r²SCAN+rVV10 shifted to the HSE06 gap gives C10H16Ga2 (space group P21/c, #14) a photon energy hν at the 1 per micron onset of direct absorption of 4.68 eV, a calculated onset–gap separation (E_onset − E_gap) of 0.24 eV, a photon energy hν at the 10 per micron onset of direct absorption of 4.94 eV, a linear absorption coefficient (direct transitions, 589 nm) of 0.00 per μm and a theoretical maximum power conversion efficiency of a 0.5 μm thick solar cell from direct absorption of 0.0 %.

HSE06 predicts that Mo2Se3S (space group P-6m2) has a calculated energy gap of 0.7 eV.